Calculated properties

Within r²SCAN, Sn2Ge3O8 (R-3m) is found to have a formation energy per atom of -1.63 eV/atom.
BaGe7P12 (R-3) was studied in r²SCAN, where its formation energy per atom equals -0.22 eV/atom.
Within r²SCAN, cubic Ga1 Sc1 (Pm-3m) is found to have a formation energy per atom of -0.63 eV/atom.
Within r2SCAN+rVV10, orthorhombic Cl3 Li1 (Pnma) is found to have a formation energy per atom of -1.10 eV/atom.